Relaxed structures from a DFT study of interstitial H near the interface of HfO2 on In-terminated InAs(001)

They can include metastable forms and reference structures, such as a clean host or a free molecule. Learned potentials proposed many of the starting structures, and made any amorphous part.

A periodic cell (As80H5Hf84In96O190, charge -1), relaxed in HSE06:
455
Lattice="12.2171 12.2171 0 -12.2171 12.2171 0 -0.5656 0.4822 28.2393" pbc="T T T"
O -11.305 12.969 0.048
O 0.92 12.966 0.049
In -6.308 15.516 0.236
In 5.91 15.51 0.239
In -0.154 2.768 0.261
In -0.142 14.979 0.265
In -3.609 6.884 0.417
In -3.601 19.106 0.416
In -2.901 11.902 0.451
In 9.315 11.901 0.463
In 2.743 6.539 0.776
In -9.337 12.338 0.75
In 2.881 12.329 0.764
In 2.74 18.755 0.776
As -1.567 7.974 1.613
As -1.559 20.172 1.625
As 1.218 4.639 1.744
As -4.835 4.907 1.741
As 1.222 16.848 1.745
As -4.838 17.134 1.738
As -4.843 10.802 1.782
As 7.369 10.804 1.794
As -7.695 8.03 1.871
As 4.524 8.031 1.874
As -1.824 13.835 1.855
As 10.391 13.841 1.858
As -7.641 13.913 1.937
As 4.584 13.903 1.945
As 1.317 10.703 2.049
As 1.328 22.928 2.047
In -0.317 6.251 3.207
In -0.304 18.45 3.227
In 2.898 3.239 3.282
In -3.197 9.294 3.26
In 9.028 9.293 3.259
In -3.347 15.511 3.277
In 2.91 15.455 3.277
In 8.851 15.489 3.299
In -6.325 6.343 3.379
In 5.898 6.352 3.389
In -6.227 12.337 3.432
In -0.21 12.356 3.389
In 12.009 12.36 3.383
In 2.904 9.281 3.523
In 6.008 12.354 3.462
In 2.898 21.49 3.525
As 1.354 1.721 4.832
As -1.776 4.758 4.806
As 1.281 7.68 4.845
As 1.361 13.928 4.828
As -1.769 16.95 4.833
As 1.275 19.896 4.845
As 4.353 4.792 4.858
As -4.731 7.831 4.859
As 7.493 7.834 4.87
As -1.769 10.843 4.881
As 10.461 10.837 4.861
As -4.757 13.946 4.897
As 7.518 13.895 4.944
As 4.362 16.997 4.861
As -7.777 10.859 4.959
As 4.433 10.86 4.968
In -0.174 3.287 6.327
In -0.199 9.287 6.345
In -0.18 15.442 6.348
In -3.264 6.269 6.383
In 2.821 6.253 6.435
In -6.249 9.321 6.44
In 5.962 9.322 6.448
In -9.339 12.427 6.387
In -3.25 12.387 6.419
In 2.854 12.407 6.398
In 5.907 15.438 6.353
In -6.337 15.467 6.383
In -3.255 18.487 6.395
In 2.816 18.466 6.417
In -0.194 21.533 6.366
In 9.077 12.323 6.539
As -10.758 10.764 7.84
As -1.677 1.823 7.885
As -1.723 7.782 7.905
As 4.388 7.783 7.913
As 1.355 10.803 7.874
As -1.682 13.904 7.896
As -7.87 13.969 7.933
As 4.351 13.958 7.918
As -4.819 16.998 7.91
As 7.382 17.005 7.898
As -1.707 19.99 7.904
As 4.393 19.994 7.904
As 1.299 4.762 7.968
As -4.737 10.844 7.983
As 7.445 10.835 8.001
H 10.498 10.986 8.022
As 1.282 16.973 7.959
In -0.496 24.201 9.089
In -3.229 15.471 9.35
In -3.234 3.305 9.353
In -0.185 12.308 9.388
In -6.358 12.381 9.398
In 5.856 12.387 9.406
In 2.751 3.175 9.515
In -0.221 6.31 9.495
In 5.868 6.275 9.487
In -9.301 9.296 9.466
In -3.216 9.262 9.494
In 2.882 9.305 9.451
In 2.829 15.465 9.465
In -0.216 18.535 9.502
In 5.878 18.503 9.466
In -3.158 21.531 9.476
As -11.093 13.727 10.753
As -4.771 13.939 10.81
As 7.468 13.935 10.802
As 1.278 13.882 10.913
As -1.795 4.804 10.989
As 4.273 4.801 10.999
As -4.8 7.771 11.039
As 1.332 7.837 11.038
As -1.57 10.706 10.98
As -7.798 10.827 10.987
As 4.418 10.811 10.975
As -1.807 17.018 10.969
As 4.308 17.041 11.014
As -4.79 19.994 11.011
As 1.334 20.062 11.048
As -1.571 22.867 11.107
In -3.263 12.281 12.175
In 8.963 12.282 12.204
In -0.238 3.139 12.307
In -9.466 12.391 12.314
In -6.25 15.517 12.319
In 5.999 15.51 12.311
In 2.821 12.345 12.382
In -0.286 15.422 12.379
In -3.283 6.282 12.617
In 2.789 6.328 12.632
In -6.27 9.339 12.589
In 5.953 9.313 12.577
In -3.304 18.503 12.602
In 2.794 18.56 12.632
In -0.023 9.342 12.755
In -0.001 21.541 12.823
As -7.759 13.877 13.644
As -1.984 13.912 13.732
As 4.484 13.896 13.665
As 10.244 13.931 13.733
As -4.518 10.824 13.912
As 7.678 10.82 13.916
As 1.23 4.583 13.983
As 1.237 16.829 14.015
As -4.879 16.897 14.122
As 7.343 16.903 14.126
As -1.642 7.673 14.185
As 4.291 7.946 14.176
As -7.92 7.952 14.181
As 1.503 11.042 14.235
As -10.686 11.058 14.237
As -1.656 19.872 14.194
In -6.249 12.368 15.109
In 5.971 12.365 15.127
In -9.142 15.388 15.211
In 3.075 15.391 15.22
In -0.393 0.419 15.293
In -0.395 12.641 15.302
In -0.688 5.535 15.501
In -3.686 14.943 15.492
In 8.539 14.947 15.49
In -0.704 17.763 15.517
In -6.629 18.296 15.48
In 5.591 18.3 15.483
In -2.84 9.502 15.645
In -2.852 21.726 15.634
In -8.982 9.732 15.943
In 3.233 9.716 15.943
O -1.158 10.805 16.04
O -1.161 23.017 16.033
O -2.129 4.141 16.122
O 3.914 4.898 16.059
O -2.131 16.347 16.122
O 3.917 17.118 16.061
O -7.067 10.825 16.225
O 5.131 10.826 16.232
O -5.545 13.91 16.432
O 6.676 13.911 16.441
O 2.696 13.949 16.594
O -9.517 13.953 16.595
O -0.16 1.971 16.795
O -0.16 14.187 16.796
H -3.965 9.316 16.935
H 8.258 9.309 16.939
O -2.814 13.934 17.191
O 9.403 13.941 17.191
O 1.575 9.275 17.309
O 1.573 21.491 17.308
O 5.626 6.329 17.633
O -1.292 8.35 17.604
O 5.627 18.547 17.635
O -1.288 20.563 17.61
O -0.427 5.374 17.684
O -3.776 6.54 17.659
Hf -0.276 10.109 17.731
O -0.433 17.587 17.691
O -3.777 18.755 17.662
Hf -0.278 22.324 17.726
Hf -1.506 3.228 17.821
O -8.09 9.066 17.806
O 4.128 9.058 17.809
Hf -1.51 15.442 17.825
Hf -10.767 13.91 18.023
Hf 1.45 13.91 18.027
Hf 3.869 5.298 18.064
Hf 3.869 17.517 18.066
Hf -6.538 10.371 18.177
Hf 5.675 10.371 18.182
O -11.423 11.946 18.305
O 0.793 11.947 18.307
Hf -6.374 14.039 18.269
Hf 5.845 14.041 18.275
O -7.516 15.587 18.312
O 4.7 15.588 18.313
Hf -1.972 6.722 18.501
O -4.681 11.399 18.524
O 7.534 11.399 18.522
O -7.304 12.295 18.495
O 4.915 12.297 18.498
Hf -1.974 18.941 18.508
O 2.283 3.931 18.551
O -2.097 10.903 18.613
O 10.119 10.905 18.609
O 2.282 16.148 18.551
O 2.297 6.549 18.688
O 2.296 18.765 18.689
Hf -3.139 12.717 18.799
Hf 9.078 12.719 18.797
Hf -5.132 6.813 18.989
O -5.305 8.889 18.986
O 6.911 8.89 18.987
Hf -5.135 19.03 18.989
O -2.467 4.589 19.146
Hf 2.577 8.687 19.08
O -2.471 16.802 19.147
Hf 2.575 20.906 19.077
O 0.111 3.093 19.199
O 0.11 15.308 19.2
O -4.662 14.251 19.263
O 7.557 14.251 19.268
Hf 0.773 5.165 19.434
Hf 0.773 17.382 19.436
O -2.187 14.339 19.645
O 10.032 14.341 19.643
O 0.467 9.617 19.673
Hf -3.578 9.966 19.719
Hf 8.64 9.967 19.716
O -9.607 13.531 19.671
O 2.611 13.532 19.673
O 0.466 21.835 19.672
O -9.316 10.6 19.759
O 2.902 10.601 19.759
O -3.198 7.785 19.862
O -3.2 20.004 19.864
O 4.357 5.137 20.04
O -0.463 6.856 19.98
O 4.357 17.354 20.042
O -0.463 19.071 19.984
O -4.975 5.085 20.08
O -4.976 17.304 20.082
O -7.887 7.932 20.188
O 4.33 7.932 20.191
O -6.878 10.467 20.24
O 5.338 10.468 20.242
Hf -8.734 15.449 20.22
Hf 3.484 15.449 20.222
Hf -3.752 15.725 20.318
Hf 8.469 15.726 20.318
Hf -11.003 11.497 20.396
Hf 1.215 11.496 20.4
O -7.163 14.117 20.421
O 5.056 14.119 20.424
Hf -7.983 12.138 20.456
Hf 4.235 12.139 20.459
O -0.483 12.529 20.593
O 11.733 12.531 20.591
O -3.214 11.85 20.737
O 9.005 11.85 20.731
O 2.141 4.91 20.983
O 2.141 17.126 20.984
Hf -0.684 2.383 21.105
O 1.832 7.863 21.102
Hf -0.686 14.6 21.107
O 1.832 20.08 21.101
O -2.001 9.538 21.237
O -2.001 21.757 21.235
Hf -0.064 8.421 21.264
Hf -0.064 20.64 21.264
O -0.291 4.539 21.395
Hf 3.458 6.52 21.41
O -0.292 16.756 21.395
Hf 3.457 18.739 21.41
O -5.343 7.316 21.471
Hf -6.608 8.916 21.498
Hf 5.611 8.917 21.501
O -5.343 19.534 21.474
O -4.55 9.773 21.695
O 7.668 9.775 21.695
O 1.214 2.527 21.842
O -9.581 12.183 21.816
O 2.637 12.183 21.818
O 1.212 14.743 21.844
O -6.422 12.355 21.909
O 5.795 12.356 21.912
O -2.497 3.249 21.983
O -3.342 5.866 22.049
Hf -3.348 7.965 22.012
O -5.252 15.517 22.025
O -2.499 15.469 21.982
O 6.967 15.517 22.026
O -3.342 18.087 22.05
Hf -3.348 20.185 22.013
Hf -1.652 11.515 22.087
Hf 10.564 11.517 22.085
O 0.388 10.448 22.168
O 0.387 22.666 22.169
Hf -5.318 5.316 22.328
O -8.493 15.129 22.265
O 3.724 15.129 22.266
Hf -5.317 17.534 22.328
O -7.222 17.84 22.51
O 4.994 17.841 22.511
Hf -6.712 14.187 22.594
Hf 5.506 14.188 22.597
O -1.055 1.177 22.707
O -1.364 7.459 22.654
O -1.062 13.394 22.706
O -1.364 19.679 22.655
Hf -1.66 5.102 22.81
O -7.995 8.066 22.778
O 4.224 8.065 22.781
Hf -1.662 17.32 22.81
Hf 1.414 4.47 22.875
Hf 1.413 16.688 22.876
O -6.639 10.111 23.233
O 5.581 10.11 23.237
Hf -5.077 11.417 23.17
Hf 7.141 11.418 23.174
Hf -9.898 13.677 23.222
Hf 2.319 13.678 23.224
O 2.724 5.894 23.301
O 2.723 18.112 23.3
O -3.192 12.252 23.421
O 9.024 12.258 23.41
O 0.079 5.632 23.828
O 0.078 17.849 23.828
O -3.617 8.072 23.974
Hf -2.388 14.165 23.995
Hf 9.83 14.164 23.991
O -3.617 20.292 23.975
O -1.143 3.522 24.132
O -1.378 10.63 24.055
O -8.134 13.279 24.089
O -5.519 13.292 24.084
O 4.085 13.28 24.09
O 6.699 13.292 24.089
O -1.143 15.739 24.131
O -1.382 22.851 24.055
O 1.883 3.171 24.316
O -5.351 5.353 24.34
O 1.01 12.647 24.348
O 1.882 15.389 24.316
O -5.354 17.572 24.34
Hf 4.516 6.162 24.419
Hf 0.717 10.602 24.383
O -11.203 12.648 24.353
Hf 4.513 18.38 24.419
Hf 0.713 22.82 24.385
Hf -7.96 9.263 24.56
Hf 4.26 9.262 24.564
O -2.389 5.751 24.68
O 0.377 8.597 24.709
O -9.48 10.589 24.711
O 2.741 10.59 24.711
O -2.39 17.968 24.679
O 0.375 20.815 24.711
Hf -1.631 7.839 24.804
Hf -1.632 20.056 24.805
O -3.839 15.248 24.894
O 8.381 15.245 24.898
O -4.474 10.542 24.971
O 7.748 10.546 24.974
O -6.465 7.826 25.062
O 5.754 7.827 25.065
O 3.182 7.66 25.263
O 3.181 19.877 25.263
O -8.091 16.772 25.402
O 4.125 16.773 25.403
O -1.578 13.167 25.529
O 10.636 13.167 25.529
Hf -0.638 4.819 25.715
Hf -4.743 8.584 25.727
Hf 7.475 8.587 25.729
Hf -2.615 11.209 25.66
Hf 9.606 11.209 25.671
Hf -0.64 17.035 25.716
Hf -3.963 4.879 25.884
Hf -3.963 17.097 25.885
O -2.53 9.139 26.04
Hf -8.314 12.254 25.998
Hf 3.905 12.256 26
Hf -5.217 14.047 25.955
Hf 7.004 14.044 25.96
O -2.529 21.355 26.043
Hf 1.342 7.382 26.113
O -7.191 10.433 26.065
O 5.028 10.434 26.068
Hf 1.34 19.598 26.113
O 1.369 5.351 26.184
O -0.688 6.829 26.244
O 1.367 17.566 26.185
O -0.689 19.044 26.244
Hf 2.542 3.684 26.284
O 0.237 11.121 26.331
Hf -11.87 13.231 26.301
Hf 0.351 13.229 26.3
Hf 2.542 15.9 26.284
O 0.227 23.339 26.332
O -9.79 13.673 26.479
O 2.428 13.675 26.468
O 0.261 3.135 26.577
O -4.131 6.76 26.624
O 0.26 15.35 26.577
O -4.13 18.979 26.623
O -3.992 12.72 26.653
O 8.227 12.717 26.662
O -6.934 13.461 26.677
O 5.285 13.462 26.679
O -2.188 4.354 26.961
O -5.316 15.861 26.974
O 6.903 15.86 26.975
O -2.19 16.57 26.96
H 2.879 6.722 27.425
H 2.876 18.936 27.425
O -5.303 8.899 27.665
O 6.918 8.902 27.667
O -2.122 11.184 27.67
O 10.092 11.178 27.681
O 0.997 8.456 27.759
O 0.995 20.671 27.76
O -8.709 11.508 27.866
O 3.505 11.509 27.867
O -8.813 16.287 27.97
O 3.404 16.276 27.971
In -0.393 10.038 28.195
In -7.038 10.116 28.225
In 5.185 10.123 28.229
In -0.393 22.253 28.207
